Computed values

* reduced-density amorphous InGaZnO<sub>4</sub> (ρ = 5.53 g cm⁻³), Ga atom (neighbours O at 1.82, 1.84 and 1.96 Å; nearest metal Zn at 2.72 Å; 1.62 Å from the defect) with the most spin in its sphere at an O vacancy with one H 2.3 Å away (charge 0; as H on metal; the missing O was bonded to 1 Ga and 2 Zn; the metals nearest to the vacant site are Ga at 1.6 Å, Zn at 2.0 Å, Zn at 2.7 Å, Ga at 3.0 Å and Ga at 3.7 Å): DFT-r2SCAN (remark: not checked against measurements; a learned potential made the glass; the structure isn't a minimum in HSE06; it may ionize in a larger cell; this method's Ga and In couplings were 30 to 70% too small in two measured radicals; the isotropic part lacks core polarization; this form is never the stable one in HSE06) ⁶⁹Ga Fermi-contact hyperfine constant 2378 MHz, principal ⁶⁹Ga hyperfine coupling constant of smallest magnitude 2312 MHz, intermediate-magnitude principal value of the ⁶⁹Ga hyperfine tensor 2313 MHz, largest-magnitude principal value of the ⁶⁹Ga hyperfine tensor 2511 MHz
* amorphous gallium zinc oxide with an atomic Ga:Zn ratio of 1:2, Ga atom (neighbours O at 1.84, 1.87 and 1.89 Å; nearest metal Zn at 2.57 Å; 2.09 Å from the defect) with the most spin in its sphere at an O vacancy (charge +1; the missing O was bonded to 2 Ga and 1 Zn; nearest metals Zn at 1.4 Å, Ga at 2.1 Å, Ga at 2.5 Å, Ga at 2.7 Å and Ga at 3.3 Å): LAK on r²SCAN geometries (remark: not checked against measurements; a learned potential made the glass; the isotropic part lacks core polarization; this form is never the stable one in HSE06) ⁶⁹Ga Fermi-contact hyperfine constant 1957 MHz, principal ⁶⁹Ga hyperfine coupling constant of smallest magnitude 1875 MHz, intermediate-magnitude principal value of the ⁶⁹Ga hyperfine tensor 1875 MHz, largest-magnitude principal value of the ⁶⁹Ga hyperfine tensor 2120 MHz